Simulation summary

Calculations on an O atom (bonded to 1 In, 1 Ga and 2 Zn; 3.93 Å from the defect) at interstitial H (charge -1; as H on metal; nearest metals In at 1.9 Å, In at 2.0 Å, Ga at 3.0 Å, Ga at 3.2 Å and In at 3.4 Å) in amorphous 2:3:1 indium-gallium-zinc oxide with r²SCAN (remark: not checked against measurements; a learned potential made the glass; the structure isn't a minimum in HSE06; usually not the lowest form at this charge; without the cell's charged background, about 0.2 eV higher per unit of positive charge; with the core hole its sign may differ) yield an initial-state O 1s binding-energy shift (relative to its element's mean in the defect-free film) of -0.36 eV and an initial-state O 1s binding-energy shift (relative to the same atom without the defect) of -0.25 eV.

With ωB97X-D3(BJ), we obtain for the homogeneous gas reaction in which PtF<sub>6</sub> and SiCl<sub>4</sub> swap ligands to yield PtClF<sub>5</sub> and SiCl<sub>3</sub>F a transition-state entropy at 298 K and 1 bar (relative to the separated reactants, triplet path, step 2 of 2) of -118.6 J/(mol K) and a zero-point contribution to the transition-state enthalpy (relative to the separated reactants, triplet path, step 2 of 2) of -1.6 kJ/mol.

Calculations on an O atom (bonded to 2 In and 2 Ga; 2.64 Å from the defect) at an O vacancy (charge +2; the missing O was bonded to 3 Ga; nearest metals Ga at 1.8 Å, Ga at 2.1 Å, Ga at 2.8 Å, In at 3.1 Å and Ga at 3.5 Å) in amorphous In-Ga oxide (In:Ga = 1:2) with r²SCAN (remark: not checked against measurements; a learned potential made the glass; without the cell's charged background, about 0.2 eV higher per unit of positive charge; with the core hole its sign may differ) yield an initial-state O 1s binding-energy shift (relative to its element's mean in the defect-free film) of -0.08 eV and an initial-state O 1s binding-energy shift (relative to the same atom without the defect) of 0.21 eV.

Calculations on the reaction ZrCpCl3(g) + 99/16 [Al(CH3)2Cl]2(g) → ZrAl3(s) + 17/4 Al(CH3)2Cp(g) + 41/8 AlCl3(g) + 65/4 H2(g) with r2SCAN+rVV10//rev-vdW-DF2 (remark: this method missed its lab check, putting depositions too far uphill) yield an electronic reaction energy of 20.72 eV, a reaction free energy with each gas at 1 bar (200 °C) of 7.88 eV, a reaction free energy with each gas at 1 bar (300 °C) of 5.82 eV and a reaction free energy with each gas at 1 bar (400 °C) of 3.75 eV.

Calculations on C migration by the interstitial mechanism in Au (Fm-3m) (under 1 bar each of CH4 and H2, as if the solution stayed dilute and no compound formed) with r2SCAN + harmonic transition-state theory (remark: this method missed its lab check on diffusivities) yield a log10 of the permeability in atoms/(m s) (100 °C) of -50.2, a log10 of the permeability in atoms/(m s) (400 °C) of -15.3 and a log10 of the permeability in atoms/(m s) (800 °C) of 1.1.

With r2SCAN on r2SCAN+rVV10 geometries, we obtain for a C atom (in C3H7O2V; bonded to H, O and 2 C) of the adsorbed product of the step O-VO(OiPr)2* + H → O-VO(OiPr)* + iPrOH (earlier: VO(OiPr)3 binds at O-H and loses OiPr as iPrOH) on hydroxylated α-cristobalite SiO<sub>2</sub>(101) (single silanols, 4.9 OH/nm²) (coverage 0.61 per nm²) (remark: the product may have lower forms) a Bader charge of C (ground state) of 0.51 e, a Bader charge of C (with the core hole, counting its charge) of -0.55 e and an adsorbate's gain of Bader electrons with the core hole (which overstates the charge transfer) of 0.13.

With r2SCAN on HSE06 geometries, we obtain for the Ti-Zr pair (Ti<sub>Hf</sub>–Zr<sub>Hf</sub>) in monoclinic HfO<sub>2</sub> (P2<sub>1</sub>/c, monoclinic) (charge -2, spin 1, about C1 symmetry, nucleus: Ti with 7 O at 2.14 to 2.34 Å, part of the defect and with the most spin) (remark: not checked against measurements) a quadrupole coupling eQVzz/h of ⁴⁷Ti of -19.7 MHz.

Calculations on the Al-Te pair (Al<sub>Si</sub>–Te<sub>Si</sub>) in c-Si (charge 0, spin 1/2, about C3v symmetry, nucleus: Al with 3 Si at 2.40 Å and 1 Te at 2.69 Å, part of the defect, 4.27 Å from the atom with the most spin) with HSE06 (remark: the cell is far too small for this state; the isotropic part lacks core polarization) yield a principal ²⁷Al hyperfine value (smallest in size) of 5.45 MHz, a principal ²⁷Al hyperfine value (middle in size) of 5.45 MHz and a principal ²⁷Al hyperfine value (largest in size) of 9.16 MHz.

Calculations on a free-standing 0.95 nm diameter [001] nanowire of PtSi (Pnma) (28 atoms per repeat, as Pt14Si14) with PBEsol + non-self-consistent spin-orbit coupling on rescaled r2SCAN geometries (remark: partly reconstructed from the ideal cut) yield a density of states at the Fermi level (broadened, with the Fermi level inside its gap) of 0.235 states/(eV atom).

Calculations on LuCu2 (Imma) with r2SCAN + spin-orbit coupling (remark: not checked against measurements) yield a Fermi surface area summed over both spins of 25.5 Å⁻², a mean Fermi velocity of 5.97 ×10⁵ m/s and a density of states at the Fermi level of 0.517 states/(eV atom).

Calculations on In-substituted polar orthorhombic HfO<sub>2</sub> with In on 6.25% of cation sites and 1.56% of the O sites vacant to compensate it ((111) film at 0% biaxial strain, one quasi-random Hf30In2O63 cell, uniform polarization reversal with the polar and spacer layers swapping roles) with GGA-PBEsol (remark: the same calculation in r2SCAN+rVV10 missed its lab check; another path to the same state is lower; real films switch at far lower fields) yield an intrinsic coercive field from the path's steepest slope (forward) of 15.3 MV/cm and an intrinsic coercive field from the path's steepest slope (backward) of 14.0 MV/cm.

Calculations on a vacant Si site (Vac<sub>Si</sub>) in ZrSiO<sub>4</sub> (I4<sub>1</sub>/amd, tetragonal) (net spin 1 μB at charge -1 and 0 μB at charge -2, in a metastable form at charge -1) with r²SCAN (remark: one charge is never the lowest (negative U); such barriers missed their lab check, and real ones can be far lower) yield a classical capture barrier from the configuration-coordinate curves (electron capture at charge -1) of 0.72 eV, a Marcus capture barrier (electron capture at charge -1) of 0.45 eV, a classical capture barrier from the configuration-coordinate curves (hole capture at charge -2) of 0.22 eV and a Marcus capture barrier (hole capture at charge -2) of 0.05 eV.

With rev-vdW-DF2, we obtain for the reaction SiClN(CH3)2* → N(CH3)2* + SiCl* on Si/Ti-terminated Ti5Si3(0001) (remark: not checked against measurements; the program warned about an electronic state) a reaction energy (each species adsorbed separately) of 0.22 eV.

Calculations on dissociation of adsorbed CH<sub>3</sub>OH into adsorbed CH<sub>3</sub> and OH on the (101) surface of θ-CuAl<sub>2</sub>, Al/Cu-terminated with optB88-vdW//rev-vdW-DF2 (remark: not checked against measurements) yield a reaction energy (each species adsorbed separately) of -1.44 eV.

With B3LYP-D4/C-PCM, we obtain for the transition state in the aqueous oxidation of the Si-H bond of Si(GeH3)3-H (a cluster model of SiGe) by H2O2 with HF (3 further explicit waters, etchant at 1 mol/L, its parts already together, one-step oxidation; at this point: Si-O forms, H-O forms, Si-H breaks, O-O breaks and 4 H transfers) a Si-H distance (bond to the leaving group) of 1.539 Å, a magnitude of the imaginary frequency of 525 cm-1, a Si-O distance (forming bond) of 1.883 Å and an angle between the forming bond and the bond to the leaving group of 63 degrees.

With r²SCAN, we obtain for a Zn atom (neighbours O at 1.96, 2.00 and 2.14 Å; H at 1.63 Å; nearest metal Ga at 2.86 Å; 1.63 Å from the defect) at an O vacancy holding one H (charge +1; as H on metal; the missing O was bonded to 2 Ga and 2 Zn; nearest metals Zn at 1.9 Å, Ga at 1.9 Å, Zn at 2.4 Å, Ga at 2.4 Å and Zn at 3.4 Å) in amorphous Ga-Zn oxide (Ga:Zn = 2:1) (remark: not checked against measurements; a learned potential made the glass; without the cell's charged background, about 0.2 eV higher per unit of positive charge; with the core hole its sign may differ) an initial-state Zn 1s binding-energy shift (relative to its element's mean in the defect-free film) of 0.84 eV and an initial-state Zn 1s binding-energy shift (relative to the same atom without the defect) of 0.48 eV.